Simulation summary

gas-phase dissociative ionization e⁻ + HfCl2(NEtMe) → HfCl(NEtMe) + Cl⁺ + 2 e⁻ by ωB97M-V//ωB97X-D3(BJ) (remark: not checked against measurements; the spin-orbit correction may lower a closed shell slightly too much) → thermodynamic threshold energy at 0 K 18.12 eV
electron ionization of gaseous MnCl(CO)$_3$ with neutral loss of MnCl(CO)$_2$ to leave CO⁺ and 2 free electrons by ωB97M-V//ωB97X-D3(BJ) (remark: not checked against measurements) → thermodynamic threshold energy at 0 K 14.80 eV
OH⁻ formation from WO(OH)$_2$ by gas-phase DEA with loss of neutral WO(OH) by B2GP-PLYP-D3(BJ)//ωB97X-D3(BJ) (remark: not checked against measurements) → thermodynamic threshold energy at 0 K 3.67 eV
gas-phase dissociative ionization e⁻ + SiCl2(OMe2) → SiCl(OMe2) + Cl⁺ + 2 e⁻ by ωB97M-V//ωB97X-D3(BJ) (remark: not checked against measurements) → thermodynamic threshold energy at 0 K 17.52 eV
gas-phase dissociative electron attachment e⁻ + MoOCl(NEt2) → MoOCl + NEt2⁻ by r²SCAN-D4//ωB97X-D3(BJ) (remark: not checked against measurements; a ground state's spin is unsure) → thermodynamic threshold energy at 0 K 2.67 eV
gas-phase dissociative electron attachment e⁻ + AlMe2Ph → AlMe2 + Ph⁻ by PBE0-D3(BJ)//ωB97X-D3(BJ) (remark: not checked against measurements) → thermodynamic threshold energy at 0 K 2.93 eV
the gas-phase dissociative ionization e⁻ + RhCp(C2Me2) → Rh(C2Me2) + Cp⁺ + 2 e⁻, C2Me2: 2-butyne by B2GP-PLYP-D3(BJ)//ωB97X-D3(BJ) (remark: not checked against measurements) → thermodynamic threshold energy at 0 K 12.29 eV
the gas-phase dissociative ionization e⁻ + HfEt(NMe2) → HfEt⁺ (rearranged) + NMe2 + 2 e⁻ by r²SCAN-D4//ωB97X-D3(BJ) (remark: not checked against measurements; the spin-orbit correction may lower a closed shell slightly too much) → thermodynamic threshold energy at 0 K 10.04 eV
polar dissociation of an isolated CBrI$_2$ molecule to CI$_2$⁺ and Br⁻ by electron impact by ωB97M-V//ωB97X-D3(BJ) (remark: not checked against measurements) → thermodynamic threshold energy at 0 K 7.41 eV
gas-phase dissociative electron attachment e⁻ + GeCl2(OiPr) → GeCl2⁻ + OiPr by PBE0-D3(BJ)//ωB97X-D3(BJ) (remark: not checked against measurements) → thermodynamic threshold energy at 0 K 0.25 eV
dissociative electron capture by gaseous Ni(PF$_3$)$_2$ to form the Ni(PF$_3$)⁻ anion and neutral PF$_3$ by ωB97M-V//ωB97X-D3(BJ) (remark: not checked against measurements) → thermodynamic threshold energy at 0 K 0.87 eV
the gas-phase ion-pair formation e⁻ + borazine → H5B3N3⁺ (SMILES [B]1NBNBN1) + H⁻ + e⁻ by B2GP-PLYP-D3(BJ)//ωB97X-D3(BJ) (remark: not checked against measurements) → thermodynamic threshold energy at 0 K 10.71 eV
gas-phase dissociative electron attachment e⁻ + CuCp(CNMe) → Cu(CNMe)⁻ (as loosely held pieces) + Cp, CNMe: methyl isocyanide by ωB97M-V//ωB97X-D3(BJ) (remark: not checked against measurements) → thermodynamic threshold energy at 0 K 2.84 eV
electron ionization of gaseous Rh(CO)(PF$_3$) with neutral loss of Rh(CO) to leave PF$_3$⁺ and 2 free electrons by PBE0-D3(BJ)//ωB97X-D3(BJ) (remark: not checked against measurements) → thermodynamic threshold energy at 0 K 12.80 eV
dissociation of an isolated SiHFBrI molecule into SiFBrI and H⁻ upon capture of a free electron by CCSD(T)//ωB97X-D3(BJ) (remark: not checked against measurements) → thermodynamic threshold energy at 0 K 3.11 eV
the gas-phase dissociative ionization e⁻ + CdI2 → CdI⁺ + I + 2 e⁻ by ωB97M-V//ωB97X-D3(BJ) (remark: not checked against measurements) → thermodynamic threshold energy at 0 K 10.91 eV
polar dissociation of an isolated SiHBrI molecule to SiBrI⁺ and H⁻ by electron impact by B2GP-PLYP-D3(BJ)//ωB97X-D3(BJ) (remark: not checked against measurements) → thermodynamic threshold energy at 0 K 10.38 eV
SeBr$_2$⁺ formation from gas-phase SeBr$_3$ (e⁻ + SeBr$_3$ → SeBr$_2$⁺ + Br + 2e⁻) by B2GP-PLYP-D3(BJ)//ωB97X-D3(BJ) (remark: not checked against measurements) → thermodynamic threshold energy at 0 K 9.60 eV
gas-phase negative ion formation via e⁻ + TaCl$_3$ → TaCl$_2$⁻ + Cl by r²SCAN-D4//ωB97X-D3(BJ) (remark: not checked against measurements; a ground state's spin is unsure) → thermodynamic threshold energy at 0 K 3.71 eV
dissociative (e,2e) reaction of gas-phase Ge(O)H$_2$ leading to neutral GeH$_2$ and the O⁺ ion by ωB97M-V//ωB97X-D3(BJ) (remark: not checked against measurements) → thermodynamic threshold energy at 0 K 18.18 eV
the gas-phase dissociative electron attachment e⁻ + GaMe3(SMe2) → GaMe3⁻ + Me2S by ωB97M-V//ωB97X-D3(BJ) (remark: not checked against measurements) → thermodynamic threshold energy at 0 K 0.74 eV
ionizing electron collision that splits a free MnBr molecule to give Br + Mn⁺ + 2e by PBE0-D3(BJ)//ωB97X-D3(BJ) (remark: not checked against measurements; includes a large, rough spin-orbit shift) → thermodynamic threshold energy at 0 K 10.31 eV
the gas-phase dissociative electron attachment e⁻ + Ge(O)Me2 → GeMe2⁻ + O by ωB97M-V//ωB97X-D3(BJ) (remark: not checked against measurements) → thermodynamic threshold energy at 0 K 4.20 eV
gas-phase dissociative electron attachment e⁻ + nOctSH → CH3CH2CH2CH2CH2CH2CH2CH2⁻ + SH, parent molecule: 1-octanethiol by ωB97M-V//ωB97X-D3(BJ) (remark: not checked against measurements) → thermodynamic threshold energy at 0 K 3.15 eV
gas-phase dissociative electron attachment e⁻ + GeCl2(OtBu) → GeCl(OtBu)⁻ + Cl by B2GP-PLYP-D3(BJ)//ωB97X-D3(BJ) (remark: not checked against measurements) → thermodynamic threshold energy at 0 K 1.10 eV
gas-phase dissociative ionization e⁻ + HMe-amd → CH3NHCNCH3⁺ + CH3 + 2 e⁻, parent molecule: N,N'-dimethylacetamidine by r²SCAN-D4//ωB97X-D3(BJ) → thermodynamic threshold energy at 0 K 9.30 eV
gas-phase dissociative ionization e⁻ + PCl2(OiPr) → PCl(OiPr) + Cl⁺ + 2 e⁻ by B2GP-PLYP-D3(BJ)//ωB97X-D3(BJ) (remark: not checked against measurements) → thermodynamic threshold energy at 0 K 16.38 eV
gas-phase ion-pair formation e⁻ + SiMe2(NMe2)2 → SiMe(NMe2)2⁺ + CH3⁻ + e⁻ by r²SCAN-D4//ωB97X-D3(BJ) (remark: not checked against measurements) → thermodynamic threshold energy at 0 K 8.93 eV
the gas-phase dissociative electron attachment e⁻ + IrCl3Br → IrCl2Br + Cl⁻ by PBE0-D3(BJ)//ωB97X-D3(BJ) (remark: not checked against measurements; a ground state's spin is unsure) → thermodynamic threshold energy at 0 K -1.20 eV
the gas-phase ion-pair formation e⁻ + N2F4 → NF2⁺ + NF2⁻ + e⁻, parent molecule: tetrafluorohydrazine by r²SCAN-D4//ωB97X-D3(BJ) (remark: not checked against measurements) → thermodynamic threshold energy at 0 K 11.45 eV
gas-phase dissociative electron attachment e⁻ + RuCpEt(CO)2 → RuCp(CO)2 + C2H5⁻ by B2GP-PLYP-D3(BJ)//ωB97X-D3(BJ) (remark: not checked against measurements) → thermodynamic threshold energy at 0 K 2.69 eV
gas-phase dissociative electron attachment e⁻ + AlH(NEtMe) → AlH⁻ + NEtMe by ωB97M-V//ωB97X-D3(BJ) (remark: not checked against measurements) → thermodynamic threshold energy at 0 K 2.21 eV